DFT results

1. Pd2PtCu (Cmmm): r2SCAN centre of the filled Cu d states -1.88 eV